Simulation summary

With rev-vdW-DF2, we obtain for O in place of one Si atom in the top plane of the Si-terminated TaSi2(10-12) surface (O relaxes off the site) (remark: this method missed its lab check on pure metals) an E_sub (O from H2O(g) − H2(g), Si to Si(s)) of -0.43 eV and a segregation energy relative to the equivalent site 4.2 Å below the surface (negative if this site is favored) of -3.02 eV.

Calculations on substitutional Si at a site 3.0 Å below the Mo(100) surface with RPBE on rescaled rev-vdW-DF2 geometries (remark: the same calculation in rev-vdW-DF2 missed its lab check on pure metals) yield a substitution energy of Si for Mo relative to bulk Si and bulk Mo of -0.56 eV and a segregation energy relative to the equivalent site 4.6 Å below the surface (negative if this site is favored) of -0.50 eV.

With BEEF-vdW on rescaled rev-vdW-DF2 geometries, we obtain for the Rh_Sc defect 4.9 Å beneath the Al/Sc-terminated (111) surface of Al3Sc (remark: the same calculation in rev-vdW-DF2 missed its lab check on pure metals) a substitution energy of Rh for Sc relative to bulk Rh and bulk Sc of 0.90 eV.

Calculations on one tin atom incorporated on the ruthenium sublattice of RuAl at 1.3 Å below the aluminum-terminated (100) face with rev-vdW-DF2 (remark: this method missed its lab check on pure metals; metastable, as the impurity lies lower away from the site) yield an energy change on replacing one ruthenium atom with tin (source: solid α-tin, sink: solid ruthenium) of 2.39 eV and a segregation energy relative to the equivalent site 4.3 Å below the surface (negative if this site is favored) of 1.16 eV.

Calculations on one Si dopant at a first-layer Rh lattice site of the Rh(100) slab with RPBE on rescaled rev-vdW-DF2 geometries (remark: the same calculation in rev-vdW-DF2 missed its lab check on pure metals) yield a substitution energy of Si for Rh relative to bulk Si and bulk Rh of -1.69 eV and a segregation energy relative to the equivalent site 3.7 Å below the surface (negative if this site is favored) of -0.57 eV.

With r²SCAN+rVV10 on rescaled rev-vdW-DF2 geometries, we obtain for one S atom replacing one Al atom 2.3 Å under the Al-terminated (001) face of theta-phase CuAl2 (optimized geometry has S off its nominal site) (remark: the same calculation in rev-vdW-DF2 missed its lab check on pure metals; metastable, as the impurity lies over 1 eV lower away from the site) an E_sub (S from H2S(g) − H2(g), Al to Al(s)) of 0.81 eV and a segregation energy relative to the equivalent site 4.7 Å below the surface (negative if this site is favored) of 0.10 eV.

With rev-vdW-DF2, we obtain for Sn replacing one Ni atom at a depth of 4.4 Å in Ni-terminated δ-Ni2Si(100) (shortest axis b, longest axis c) (remark: this method missed its lab check on pure metals; the clean slab may be magnetic) a substitution energy (Sn taken from solid α-Sn, Ni returned to ferromagnetic solid Ni) of 3.05 eV.

Calculations on substitutional In at a site 4.5 Å below the Pd(111) surface with RPBE on rescaled rev-vdW-DF2 geometries (remark: the same calculation in rev-vdW-DF2 missed its lab check on pure metals) yield a substitutional impurity formation energy (μ_In set by gaseous InH3 minus 3/2 H2, μ_Pd by bulk solid Pd) of -3.60 eV.

With rev-vdW-DF2, we obtain for the Si-terminated CoSi2(111) slab with P substituted at one Si site 1.5 Å below the surface (remark: this method missed its lab check on pure metals; the thin clean slab is slightly more stable with its upper planes slid) a substitutional impurity formation energy (μ_P set by gaseous PH3 minus 3/2 H2, μ_Si by bulk solid Si) of -0.27 eV and a segregation energy relative to the equivalent site 6.1 Å below the surface (negative if this site is favored) of -0.04 eV.

Calculations on the Ag_Rh defect 0.2 Å beneath the Al/Rh-terminated (110) surface of RhAl with rev-vdW-DF2 (remark: this method missed its lab check on pure metals) yield a substitution energy of Ag for Rh relative to bulk Ag and bulk Rh of 1.00 eV and a segregation energy relative to the equivalent site 4.3 Å below the surface (negative if this site is favored) of -1.46 eV.

With BEEF-vdW on rescaled rev-vdW-DF2 geometries, we obtain for substitutional Co at a site 3.8 Å below the Ir(100) surface (remark: the same calculation in rev-vdW-DF2 missed its lab check on pure metals; the real surface reconstructs, unlike this one) a substitutional formation energy referenced to ferromagnetic solid Co and to solid Ir of 0.19 eV.

Calculations on Hf in place of one Al atom in the top plane of the Al/Ni-terminated NiAl(110) surface with BEEF-vdW on rescaled rev-vdW-DF2 geometries (remark: the same calculation in rev-vdW-DF2 missed its lab check on pure metals) yield a substitution energy of Hf for Al relative to bulk Hf and bulk Al of 0.36 eV and a segregation energy relative to the equivalent site 4.2 Å below the surface (negative if this site is favored) of -0.45 eV.

With r²SCAN+rVV10 on rescaled rev-vdW-DF2 geometries, we obtain for S in place of one W atom 5.1 Å below the Si-terminated tetragonal WSi2(112) surface (S relaxes off the site) (remark: the same calculation in rev-vdW-DF2 missed its lab check on pure metals) an E_sub (S from H2S(g) − H2(g), W to W(s)) of 4.74 eV.

Calculations on one sulfur atom incorporated on the titanium sublattice of Al3Ti at 4.0 Å below the aluminum-terminated (110) face (optimized geometry has S off its nominal site) with BEEF-vdW on rescaled rev-vdW-DF2 geometries (remark: the same calculation in rev-vdW-DF2 missed its lab check on pure metals) yield an E_sub (S from H2S(g) − H2(g), Ti to Ti(s)) of 1.70 eV.

With rev-vdW-DF2, we obtain for substitutional F at a site 0.7 Å below the Ru(10-10) surface (optimized geometry has F off its nominal site) (remark: this method missed its lab check on pure metals; metastable, as the impurity lies lower away from the site) an incorporation energy of F in place of Ru (F supplied by gaseous HF minus ½ H2, displaced atom going to crystalline Ru) of 1.07 eV and a segregation energy relative to the equivalent site 4.6 Å below the surface (negative if this site is favored) of -3.34 eV.

With RPBE on rescaled rev-vdW-DF2 geometries, we obtain for Cu in place of one Si atom 4.1 Å below the Si-terminated NbSi2(10-12) surface (remark: the same calculation in rev-vdW-DF2 missed its lab check on pure metals) a substitution energy of Cu for Si relative to bulk Cu and bulk Si of 1.48 eV.

Calculations on Si substituting for one Ni atom at a depth of 0.3 Å in Ni/Si-terminated NiSi(111) (shortest axis b, longest axis c) with rev-vdW-DF2 (remark: this method missed its lab check on pure metals) yield a formation energy of substitutional Si on the Ni site, referenced to solid Si and ferromagnetic solid Ni of 1.21 eV and a segregation energy relative to the equivalent site 4.0 Å below the surface (negative if this site is favored) of -1.18 eV.

Calculations on the I_Si defect in the topmost plane of the Si-terminated (111) surface of NiSi2 (optimized geometry has I off its nominal site) with r²SCAN+rVV10 on rescaled rev-vdW-DF2 geometries (remark: the same calculation in rev-vdW-DF2 missed its lab check on pure metals) yield an incorporation energy of I in place of Si (I supplied by gaseous HI minus ½ H2, displaced atom going to crystalline Si) of -0.41 eV and a segregation energy relative to the equivalent site 4.6 Å below the surface (negative if this site is favored) of -5.16 eV.

With rev-vdW-DF2, we obtain for one nickel atom incorporated on the silicon sublattice of ScSi at 5.4 Å below the scandium-terminated (010) face (axes c < a < b) (remark: this method missed its lab check on pure metals; run without spin, though it may be magnetic) a substitutional formation energy referenced to ferromagnetic solid Ni and to solid Si of 0.88 eV.

Calculations on the Si-on-Ir antisite defect 0.8 Å under the Si-terminated (011) face of IrSi (shortest axis b, longest axis c) with rev-vdW-DF2 (remark: this method missed its lab check on pure metals; metastable, as the impurity lies lower away from the site) yield a substitution energy of Si for Ir relative to bulk Si and bulk Ir of 0.86 eV.

Calculations on substitutional S at a site 4.6 Å below the Ta(110) surface with BEEF-vdW on rescaled rev-vdW-DF2 geometries (remark: the same calculation in rev-vdW-DF2 missed its lab check on pure metals) yield an E_sub (S from H2S(g) − H2(g), Ta to Ta(s)) of 0.41 eV.

With RPBE on rescaled rev-vdW-DF2 geometries, we obtain for one Ru dopant at a first-layer Nb lattice site of the Nb(110) slab (remark: the same calculation in rev-vdW-DF2 missed its lab check on pure metals) a substitution energy of Ru for Nb relative to bulk Ru and bulk Nb of -0.74 eV and a segregation energy relative to the equivalent site 4.6 Å below the surface (negative if this site is favored) of 0.31 eV.

Calculations on Ge in place of one Si atom 5.3 Å below the Si-terminated ZrSi2(021) surface (axes c < a < b) with r²SCAN+rVV10 on rescaled rev-vdW-DF2 geometries (remark: the same calculation in rev-vdW-DF2 missed its lab check on pure metals) yield a substitution energy of Ge for Si relative to bulk Ge and bulk Si of 0.03 eV.

Calculations on Rh in place of one Si atom 3.1 Å below the Si-terminated C54-TiSi2(111) surface (axes a < b < c) with RPBE on rescaled rev-vdW-DF2 geometries (remark: the same calculation in rev-vdW-DF2 missed its lab check on pure metals; the clean surface is partly reconstructed) yield a substitution energy of Rh for Si relative to bulk Rh and bulk Si of 0.10 eV and a segregation energy relative to the equivalent site 4.4 Å below the surface (negative if this site is favored) of -0.29 eV.